First-principles data

Compound	Symmetry	Theory	net magnetic moment μ [μB per atom]
niobium dioxide fluoride (NbO2F)	Im-3	r2SCAN meta-GGA	0.00